Calculated properties

gaseous Ta(SH), name: (sulfanyl)tantalum; B2GP-PLYP-D3(BJ)//ωB97X-D3(BJ) (remark: not checked against measurements; spin-contaminated); anion vertical detachment energy 1.00 eV
gaseous Ti(OEt), name: ethoxotitanium; B2GP-PLYP-D3(BJ)//ωB97X-D3(BJ) (remark: not checked against measurements); anion vertical detachment energy 0.77 eV